DFT results

## Si(110) with a monolayer of H (one on each outermost Si atom), etch step (*Si)(*SiH)SiF2 + H2O(g) → (*SiH)SiF2(OH) + *SiH (H2O breaking the Si-Si back bond; once the site has reacted with 1 HF), 1.25 nm² cell
HSE06-D3(BJ)//r2SCAN+rVV10 with a CCSD(T) cluster correction results
remark: r2SCAN+rVV10 missed its lab check on barriers; a higher saddle may lie on the way
activation barrier (from the adsorbed state): 1.00 eV
transition-state energy (relative to the separated reactants): 0.81 eV
reverse barrier: 2.44 eV